Computed values

Formula; Symmetry; Case; Theory; Result
monoclinic RbGd(SO4)2·H2O; P2_1/c, No. 14; gadolinium-155 Mössbauer spectra; r²SCAN; "Gd isomer shift relative to the SmPd3 source 0.61 mm/s; quadrupole coupling eQV_zz at the Gd site -1.78 mm/s; gadolinium electric field gradient (Vzz) -4.05 ×10²¹ V/m²; (Vxx − Vyy)/Vzz at the Gd site 0.87"
triclinic Gd(NO3)3·6H2O; P-1, No. 2; gadolinium-155 Mössbauer spectra; r²SCAN+rVV10; "Gd isomer shift relative to the SmPd3 source 0.59 mm/s; quadrupole coupling eQV_zz at the Gd site -3.73 mm/s; gadolinium electric field gradient (Vzz) -8.48 ×10²¹ V/m²; (Vxx − Vyy)/Vzz at the Gd site 0.81"
orthorhombic GdY2SbO7; Cmcm, No. 63; gadolinium-155 Mössbauer spectra; r²SCAN; "Gd isomer shift relative to the SmPd3 source 0.61 mm/s; quadrupole coupling eQV_zz at the Gd site -9.30 mm/s; gadolinium electric field gradient (Vzz) -21.1 ×10²¹ V/m²; (Vxx − Vyy)/Vzz at the Gd site 0.97"
orthorhombic Gd2W3O12; Pbcn, No. 60; gadolinium-155 Mössbauer spectra; r²SCAN; "Gd isomer shift relative to the SmPd3 source 0.54 mm/s; quadrupole coupling eQV_zz at the Gd site 1.91 mm/s; gadolinium electric field gradient (Vzz) 4.34 ×10²¹ V/m²; (Vxx − Vyy)/Vzz at the Gd site 0.27"
orthorhombic Gd2O2(CO3); Cmcm, No. 63; gadolinium-155 Mössbauer spectra; r²SCAN; "Gd isomer shift relative to the SmPd3 source 0.56 mm/s; quadrupole coupling eQV_zz at the Gd site -2.95 mm/s; gadolinium electric field gradient (Vzz) -6.70 ×10²¹ V/m²; (Vxx − Vyy)/Vzz at the Gd site 0.45"
orthorhombic CsGd2CuTeS3; Cmcm, No. 63; gadolinium-155 Mössbauer spectra; r²SCAN+rVV10; "Gd isomer shift relative to the SmPd3 source 0.54 mm/s; quadrupole coupling eQV_zz at the Gd site 2.33 mm/s; gadolinium electric field gradient (Vzz) 5.29 ×10²¹ V/m²; (Vxx − Vyy)/Vzz at the Gd site 0.71"
C6H9GdO9; P21; 155Gd Mössbauer spectrum; r²SCAN+rVV10; "Gd isomer shift relative to the SmPd3 source 0.60 mm/s; quadrupole coupling eQV_zz at the Gd site -1.95 mm/s; gadolinium electric field gradient (Vzz) -4.44 ×10²¹ V/m²; (Vxx − Vyy)/Vzz at the Gd site 0.58"
hexagonal GdPdCd; P-62m, No. 189; gadolinium-155 Mössbauer spectra; r²SCAN; "Gd isomer shift relative to the SmPd3 source 0.28 mm/s; quadrupole coupling eQV_zz at the Gd site 0.85 mm/s; gadolinium electric field gradient (Vzz) 1.93 ×10²¹ V/m²; (Vxx − Vyy)/Vzz at the Gd site 0.80"
rhombohedral Gd2Fe17N3; R-3m, No. 166; gadolinium-155 Mössbauer spectra; r²SCAN; "Gd isomer shift relative to the SmPd3 source 0.49 mm/s; quadrupole coupling eQV_zz at the Gd site 5.59 mm/s; gadolinium electric field gradient (Vzz) 12.7 ×10²¹ V/m²; (Vxx − Vyy)/Vzz at the Gd site 0.00"
rhombohedral Gd6TcO12; R-3, No. 148; gadolinium-155 Mössbauer spectra; r²SCAN; "Gd isomer shift relative to the SmPd3 source 0.52 mm/s; quadrupole coupling eQV_zz at the Gd site -11.19 mm/s; gadolinium electric field gradient (Vzz) -25.4 ×10²¹ V/m²; (Vxx − Vyy)/Vzz at the Gd site 0.41"
orthorhombic CsGdSiS4; P2_12_12_1, No. 19; gadolinium-155 Mössbauer spectra; r²SCAN+rVV10; "Gd isomer shift relative to the SmPd3 source 0.56 mm/s; quadrupole coupling eQV_zz at the Gd site -3.37 mm/s; gadolinium electric field gradient (Vzz) -7.65 ×10²¹ V/m²; (Vxx − Vyy)/Vzz at the Gd site 0.81"
orthorhombic CsGdHgSe3; Cmcm, No. 63; gadolinium-155 Mössbauer spectra; r²SCAN+rVV10; "Gd isomer shift relative to the SmPd3 source 0.55 mm/s; quadrupole coupling eQV_zz at the Gd site 3.18 mm/s; gadolinium electric field gradient (Vzz) 7.23 ×10²¹ V/m²; (Vxx − Vyy)/Vzz at the Gd site 0.17"
GdMo5O8; P21/c; 155Gd Mössbauer spectrum; r²SCAN; "Gd isomer shift relative to the SmPd3 source 0.63 mm/s; quadrupole coupling eQV_zz at the Gd site -6.44 mm/s; gadolinium electric field gradient (Vzz) -14.6 ×10²¹ V/m²; (Vxx − Vyy)/Vzz at the Gd site 0.69"
Gd2Mn2O7; Fd-3m; 155Gd Mössbauer spectrum; r²SCAN; "Gd isomer shift relative to the SmPd3 source 0.52 mm/s; quadrupole coupling eQV_zz at the Gd site -11.85 mm/s; gadolinium electric field gradient (Vzz) -26.9 ×10²¹ V/m²; (Vxx − Vyy)/Vzz at the Gd site 0.00"
orthorhombic KGd(CO3)F2; Fddd, No. 70; gadolinium-155 Mössbauer spectra; r²SCAN; "Gd isomer shift relative to the SmPd3 source 0.60 mm/s; quadrupole coupling eQV_zz at the Gd site -4.46 mm/s; gadolinium electric field gradient (Vzz) -10.1 ×10²¹ V/m²; (Vxx − Vyy)/Vzz at the Gd site 0.95"
GdY2Mg3Ru2Pt; Amm2; 155Gd Mössbauer spectrum; r²SCAN; "Gd isomer shift relative to the SmPd3 source 0.13 mm/s; quadrupole coupling eQV_zz at the Gd site 1.51 mm/s; gadolinium electric field gradient (Vzz) 3.43 ×10²¹ V/m²; (Vxx − Vyy)/Vzz at the Gd site 0.04"
Gd2AgAl3; R-3m; 155Gd Mössbauer spectrum; r²SCAN; "Gd isomer shift relative to the SmPd3 source 0.37 mm/s; quadrupole coupling eQV_zz at the Gd site 3.27 mm/s; gadolinium electric field gradient (Vzz) 7.43 ×10²¹ V/m²; (Vxx − Vyy)/Vzz at the Gd site 0.00"
monoclinic CsGd(NH2)4; Cc, No. 9; gadolinium-155 Mössbauer spectra; r²SCAN; "Gd isomer shift relative to the SmPd3 source 0.41 mm/s; quadrupole coupling eQV_zz at the Gd site -1.95 mm/s; gadolinium electric field gradient (Vzz) -4.42 ×10²¹ V/m²; (Vxx − Vyy)/Vzz at the Gd site 0.92"
cubic Gd3Sc5O12; Ia-3d, No. 230; gadolinium-155 Mössbauer spectra; r²SCAN; "Gd isomer shift relative to the SmPd3 source 0.60 mm/s; quadrupole coupling eQV_zz at the Gd site 3.65 mm/s; gadolinium electric field gradient (Vzz) 8.30 ×10²¹ V/m²; (Vxx − Vyy)/Vzz at the Gd site 0.07"
triclinic GdNb2O6; P-1, No. 2; gadolinium-155 Mössbauer spectra; r²SCAN; "Gd isomer shift relative to the SmPd3 source 0.58 mm/s; quadrupole coupling eQV_zz at the Gd site 7.31 mm/s; gadolinium electric field gradient (Vzz) 16.6 ×10²¹ V/m²; (Vxx − Vyy)/Vzz at the Gd site 0.76"
cubic GdRh3C; Pm-3m, No. 221; gadolinium-155 Mössbauer spectra; r²SCAN; "Gd isomer shift relative to the SmPd3 source 0.11 mm/s; quadrupole coupling eQV_zz at the Gd site 0.00 mm/s"
orthorhombic BaGdAgTe2Se; Cmcm, No. 63; gadolinium-155 Mössbauer spectra; r²SCAN+rVV10; "Gd isomer shift relative to the SmPd3 source 0.57 mm/s; quadrupole coupling eQV_zz at the Gd site -1.28 mm/s; gadolinium electric field gradient (Vzz) -2.90 ×10²¹ V/m²; (Vxx − Vyy)/Vzz at the Gd site 0.94"
tetragonal LaGdZn2As2O2; P4mm, No. 99; gadolinium-155 Mössbauer spectra; r²SCAN; "Gd isomer shift relative to the SmPd3 source 0.55 mm/s; quadrupole coupling eQV_zz at the Gd site 8.20 mm/s; gadolinium electric field gradient (Vzz) 18.6 ×10²¹ V/m²; (Vxx − Vyy)/Vzz at the Gd site 0.00"
hexagonal Gd3(SeO3)4F; P6_3mc, No. 186; gadolinium-155 Mössbauer spectra; r²SCAN; "Gd isomer shift relative to the SmPd3 source 0.60 mm/s; quadrupole coupling eQV_zz at the Gd site -3.09 mm/s; gadolinium electric field gradient (Vzz) -7.01 ×10²¹ V/m²; (Vxx − Vyy)/Vzz at the Gd site 0.67"